Computed values

Within rev-vdW-DF2, CH3 adsorbed on Ir(111) precovered with 1.9 hfac per nm² (1.61 nm² cell, hfac: hexafluoroacetylacetonate) (remark: this method missed its lab check on clean surfaces) is found to have an E_ads (negative if bound) of -2.07 eV.
Within RPBE-D3//r2SCAN+rVV10, XeF2 adsorbed on fluorinated bixbyite In2O3(111) with 3.4 bridging F per nm² (coverage 0.56 per nm², intact) (remark: not checked against measurements; at best metastable, as a reacted form is lower in r2SCAN+rVV10) is found to have an adsorption energy E_ads (negative = exothermic) of -0.58 eV.
Within r2SCAN+rVV10//rev-vdW-DF2, CH3I on (010)-oriented ScSi with a mixed Sc/Si terminating layer (crystal axes chosen so that c < a < b) (remark: the same calculation in rev-vdW-DF2 missed its lab check) is found to have an E_ads (negative if bound) of -0.93 eV and an E_f [CH4(g)/HI(g)/H2(g) reference] of -0.20 eV.
RuCl2(CO)3/Al-terminated RuAl(100) with an H precoverage of 13.0 nm⁻² (1.07 nm² cell) was studied in r2SCAN+rVV10//rev-vdW-DF2 (remark: the same calculation in rev-vdW-DF2 missed its lab check on clean surfaces; the layer rearranges into a higher form than its reference, and a lower one may exist; it may split as it lands), where its E_ads (negative if bound) equals -5.25 eV.
Within optB88-vdW//rev-vdW-DF2, AlH2(MeCp) adsorbed on Al-terminated D023-ZrAl3(110) (remark: the same calculation in rev-vdW-DF2 missed its lab check) is found to have an E_ads (negative if bound) of -2.56 eV and a formation energy, ΔE_form, using solid Al, CH4 gas and H2 gas as references of 4.37 eV.
Within r2SCAN+rVV10//rev-vdW-DF2, adsorbed O2 on Rh(211) with preadsorbed O at 7.5 atoms/nm² (1.07 nm² cell) (remark: the same calculation in rev-vdW-DF2 missed its lab check on clean surfaces; an adsorbed state may be short-lived; the slab's lower magnetic state isn't used) is found to have an E_ads (negative if bound) of -1.16 eV.
Within rev-vdW-DF2, SiH4 adsorbed on silicon-terminated IrSi(011) (lattice axes b < a < c) with a precoverage of 7.6 Si per nm² (1.57 nm² cell) (remark: this method missed its lab check on clean surfaces) is found to have an E_ads (negative if bound) of -0.31 eV.
SiH4 adsorbed at Co/Si-terminated CoSi(100) with 1.3 nm⁻² of pre-adsorbed iPr-amd (1.56 nm² cell, iPr-amd: N,N'-diisopropylacetamidinate) was studied in RPBE//rev-vdW-DF2 (remark: the same calculation in rev-vdW-DF2 missed its lab check on clean surfaces; it may split as it lands), where its E_ads (negative if bound) equals -0.27 eV.
Within optB88-vdW//rev-vdW-DF2, O3 on CO-precovered Ru(0001) (9.8 CO/nm²) (1.02 nm² cell) (remark: the same calculation in rev-vdW-DF2 missed its lab check on clean surfaces; an adsorbed state may be short-lived; it may split as it lands) is found to have an E_ads (negative if bound) of -3.08 eV.
HNMe2 adsorbed on GaN(0001), with H on three in four of the top Ga atoms (coverage 0.95 per nm², intact) was studied in rev-vdW-DF2//r2SCAN+rVV10 (remark: not checked against measurements; the slab has an unscreened polarization field; a bond of the surface opens), where its adsorption energy E_ads (negative = exothermic) equals -1.60 eV.
SiH3(NMe2) adsorbed on β-Si3N4(0001) with 6.0 Si-H and 6.0 NH per nm² (coverage 0.67 per nm², intact) was studied in ωB97M-V//r2SCAN+rVV10 (remark: not checked against measurements), where its adsorption energy E_ads (negative = exothermic) equals -0.56 eV.
Within ωB97M-V//r2SCAN+rVV10, SiH2Cl2 adsorption on AlN(0001) covered by OH on 0.75 and H2O on 0.25 of the top Al atoms (coverage 1.00 per nm², intact) (remark: not checked against measurements; the slab has an unscreened polarization field; the surface is metastable, as it has a lower form; at best metastable, as a reacted form is lower in r2SCAN+rVV10; a bond of the surface opens) is found to have an adsorption energy E_ads (negative = exothermic) of -0.48 eV.
Sc(MeCp)3 adsorbed on Al/Sc-terminated Al3Sc(111) precovered with 6.9 CH3 per nm² (2.03 nm² cell) was studied in RPBE//rev-vdW-DF2 (remark: the same calculation in rev-vdW-DF2 missed its lab check on clean surfaces), where its E_ads (negative if bound) equals 0.39 eV.
Within optB88-vdW//rev-vdW-DF2, TaBr5/Si-terminated TaSi2(10-12) with an Ta precoverage of 17.7 nm⁻² (1.53 nm² cell) (remark: the same calculation in rev-vdW-DF2 missed its lab check on clean surfaces; the surface itself rearranges; an adsorbed state may be short-lived; it may split as it lands; the layer has a lower arrangement that the search missed) is found to have an E_ads (negative if bound) of -6.48 eV.
Within ωB97M-V//r2SCAN+rVV10, SF6 on hydroxylated β-phase Ga2O3(010), 5.8 terminal and 5.8 bridging OH per nm² (coverage 0.73 per nm², intact) (remark: not checked against measurements) is found to have an adsorption energy E_ads (negative = exothermic) of -0.37 eV.
Within rev-vdW-DF2//r2SCAN+rVV10, Zr(NMe2)4 adsorbed on a free monolayer of WSe2 (coverage 0.66 per nm², intact) (remark: not checked against measurements) is found to have an adsorption energy E_ads (negative = exothermic) of -0.66 eV.